compound  symmetry  case  method  remark  result
initially bare W(100), after adsorbing 15.0 F per nm²  -  0.80 nm² cell  r2SCAN+rVV10  r2SCAN+rVV10's magnetism here may be an artefact; this method missed its lab check on level shifts  work function (WF) 6.52 eV; shift in work function (ΔΦ) caused by the surface modification 2.09 eV
Al3Ti (titanium trialuminide)  I4/mmm, No. 139  isolated [110] wire in vacuum, 0.94 nm in diameter,, D0₂₂ structure, 24 atoms per repeat, Al18Ti6  PBEsol on rescaled r2SCAN geometries  this method missed its lab check on elements' work functions  WF 4.07 eV
Ir(100) slab with a CO adsorbate layer  -  lateral cell area: 1.19 nm²  rev-vdW-DF2  -  φ (coverage 13.4 nm⁻²) 6.99 eV; Δq_Bader per adsorbate (mean, negative for electron gain) at 13.4 nm⁻² -0.15 e
an adlayer of atomic Si on Al/Cu-terminated η2-CuAl(001) (axes b < c < a)  -  1.23 nm² cell  rev-vdW-DF2  -  φ (coverage 0.8 nm⁻²) 4.36 eV; Δq_Bader per adsorbate (mean, negative for electron gain) at 0.8 nm⁻² -1.18 e; φ (coverage 2.4 nm⁻²) 4.66 eV; Δq_Bader per adsorbate (mean, negative for electron gain) at 2.4 nm⁻² -1.11 e; φ (coverage 4.1 nm⁻²) 4.84 eV; Δq_Bader per adsorbate (mean, negative for electron gain) at 4.1 nm⁻² -1.02 e
CH3C/θ-CuAl2(101) (Al/Cu-terminated)  -  lateral cell area: 1.41 nm²  rev-vdW-DF2  the surface itself rearranges  φ (coverage 8.5 nm⁻²) 3.97 eV; Δq_Bader per adsorbate (mean, negative for electron gain) at 8.5 nm⁻² -1.75 e; φ (coverage 9.9 nm⁻²) 3.72 eV; Δq_Bader per adsorbate (mean, negative for electron gain) at 9.9 nm⁻² -1.77 e
ScAl  Pm-3m  free-standing 0.72 nm thick (110) film, 3 atomic layers  PBEsol on rescaled r2SCAN geometries  this method missed its lab check on elements' work functions  WF 4.00 eV
RhSi (rhodium silicide)  P213, No. 198  isolated [111] wire in vacuum, 1.3 nm in diameter,, 84-atom Rh42Si42 repeat unit  r²SCAN  this method missed its lab check on elements' work functions; partly reconstructed from the ideal cut  WF 4.72 eV
acetylacetonate (acac) adlayer on Rh(100)  -  1.16 nm² cell, acac: acetylacetonate  rev-vdW-DF2  a forced packing, past saturation  φ (coverage 5.2 nm⁻²) 4.00 eV; Δq_Bader per adsorbate (mean, negative for electron gain) at 5.2 nm⁻² -0.49 e
Cl adsorbed on clean Ru(10-10), coverage 13.1 nm⁻²  -  A = 0.92 nm² per surface cell  RPBE//r2SCAN+rVV10  a rebuilt layer, which a real surface needn't reach; r2SCAN+rVV10 missed its lab check on level shifts; r2SCAN+rVV10's magnetism here may be an artefact  work function (WF) 6.08 eV; shift in work function (ΔΦ) caused by the surface modification 1.51 eV
an adlayer of EtCp on Al/Ru-terminated RuAl(110)  -  1.77 nm² cell  rev-vdW-DF2  a forced packing, past saturation  φ (coverage 4.5 nm⁻²) 4.04 eV; Δq_Bader per adsorbate (mean, negative for electron gain) at 4.5 nm⁻² -0.58 e
NiAl (nickel monoaluminide)  Pm-3m, No. 221  isolated [100] wire in vacuum, 2.33 nm in diameter,, 104-atom Al52Ni52 repeat unit  r²SCAN  this method missed its lab check on elements' work functions  WF 4.43 eV
ZrN(100) + 28.6 F/nm² (adsorbed on the bare surface)  -  A = 0.84 nm² per surface cell  r2SCAN+rVV10  a rebuilt layer, which a real surface needn't reach; its electronic state is in doubt; the slab may be too thin  work function (WF) 5.65 eV; shift in work function (ΔΦ) caused by the surface modification 3.36 eV
initially adsorbate-free CoSi2(111) with an outermost Si-Co-Si trilayer, bearing 0.9 adsorbed O atoms per nm²  -  A = 1.10 nm² per surface cell  r2SCAN+rVV10  -  work function (WF) 5.48 eV; shift in work function (ΔΦ) caused by the surface modification 0.15 eV
IrSi  Pnma  free-standing 1.94 nm thick (100) film, 21 atomic layers, both faces Si-terminated and cut 1.00 Å above the next Ir layer  PBEsol on rescaled r2SCAN geometries  this method missed its lab check on elements' work functions  WF 5.01 eV
Ta2N (ditantalum nitride)  P-3m1, No. 164  isolated [2-1-10] wire in vacuum, 0.58 nm in diameter,, 6-atom Ta4N2 repeat unit  r²SCAN  this method missed its lab check on elements' work functions; magnetic here, unlike the bulk, perhaps spuriously  WF 3.70 eV
OsAl  Pm-3m, No. 221  freestanding (110) thin film (t = 1.48 nm), thickness of 7 atomic planes  RPBE on rescaled r2SCAN geometries  this method missed its lab check on elements' work functions  WF 4.73 eV
TaSi2  P6222  free-standing 0.43 nm thick (10-11) film, 11 atomic layers, both faces Si-terminated and cut 0.67 Å above the next Si layer  PBEsol on rescaled r2SCAN geometries  this method missed its lab check on elements' work functions  WF 4.97 eV
reconstructed clean C54-TiSi2(001) after adsorption of 0.6 F per nm²  -  A = 1.57 nm² per surface cell  r2SCAN+rVV10  a rebuilt layer, which a real surface needn't reach  work function (WF) 4.54 eV; shift in work function (ΔΦ) caused by the surface modification 0.04 eV
Ti  P63/mmc  free-standing 0.67 nm thick (10-11) film, 6 atomic layers, both faces Ti-terminated and cut 0.37 Å above the next layer  r²SCAN  this method missed its lab check on elements' work functions; magnetic here, unlike the bulk, perhaps spuriously  WF 4.06 eV
single Re atom on S-deficient freestanding monolayer 1H-NbS2, one S atom removed from the top surface  -  adatom arriving from the upper side, at its relaxed position, 47-atom periodic layer  rev-vdW-DF2  -  vacuum level on the atom's side minus Fermi level 5.90 eV
Li adatom on freestanding perfect graphene, biaxially stretched by 2%  -  relaxed adsorbed position, 72 atoms per periodic cell of the sheet  r2SCAN+rVV10  -  vacuum level on the atom's side minus Fermi level 3.13 eV
F adsorbed on clean Ag(111), coverage 3.5 nm⁻²  -  A = 0.86 nm² per surface cell  RPBE//r2SCAN+rVV10  r2SCAN+rVV10 missed its lab check on level shifts  work function (WF) 5.32 eV; shift in work function (ΔΦ) caused by the surface modification 1.06 eV
F adsorbed on clean Au(111), coverage 3.4 nm⁻²  -  A = 0.87 nm² per surface cell  RPBE//r2SCAN+rVV10  r2SCAN+rVV10 missed its lab check on level shifts  work function (WF) 5.90 eV; shift in work function (ΔΦ) caused by the surface modification 0.90 eV
Ta2Si (ditantalum silicide)  I4/mcm, No. 140  freestanding (101) thin film (t = 1.76 nm), 27 atomic layers thick, Ta surface and Si subsurface layers on each side, 0.34 Å apart before relaxation  RPBE on rescaled r2SCAN geometries  this method missed its lab check on elements' work functions  WF 3.86 eV
NiSi (nickel monosilicide)  Pnma, No. 62  freestanding (001) thin film (t = 1.11 nm), 16-atomic-layer slab, Si-terminated on both sides, unrelaxed spacing of 0.59 Å to the subsurface Ni layer, ordered H adlayer of 5.9 atoms/nm² on the top surface  r²SCAN  this method missed its lab check on elements' work functions  mean work function φ (upper and lower surfaces) 4.65 eV
N adsorbed on clean Nb(110), coverage 3.3 nm⁻²  -  A = 0.92 nm² per surface cell  rev-vdW-DF2//r2SCAN+rVV10  r2SCAN+rVV10 missed its lab check on level shifts  work function (WF) 4.48 eV; shift in work function (ΔΦ) caused by the surface modification -0.24 eV
OsSi (osmium monosilicide)  Pm-3m, No. 221  isolated [100] wire in vacuum, 1.52 nm in diameter,, 42-atom Os21Si21 repeat unit  PBEsol on rescaled r2SCAN geometries  this method missed its lab check on elements' work functions  WF 4.80 eV
HfSi2 (hafnium disilicide)  Cmcm, No. 63  isolated [100] wire in vacuum, 0.47 nm in diameter,, 4-atom HfSi3 repeat unit  PBEsol on rescaled r2SCAN geometries  this method missed its lab check on elements' work functions  WF 4.31 eV
Re (rhenium)  P63/mmc, No. 194  isolated [2-1-10] wire in vacuum, 0.97 nm in diameter,, 14 atoms per period  RPBE on rescaled r2SCAN geometries  this method missed its lab check on elements' work functions  WF 4.50 eV
an adlayer of AlCl on Al-terminated D023-ZrAl3(110)  -  1.47 nm² cell  rev-vdW-DF2  -  φ (coverage 5.4 nm⁻²) 5.27 eV; Δq_Bader per adsorbate (mean, negative for electron gain) at 5.4 nm⁻² -0.21 e; φ (coverage 6.8 nm⁻²) 5.42 eV; Δq_Bader per adsorbate (mean, negative for electron gain) at 6.8 nm⁻² -0.19 e; φ (coverage 8.2 nm⁻²) 5.46 eV; φ (coverage 9.5 nm⁻²) 5.23 eV
Ni  Fm-3m  free-standing 2.94 nm thick (100) film, 17 atomic layers  GGA-PBEsol  this method missed its lab check on elements' work functions  WF 5.05 eV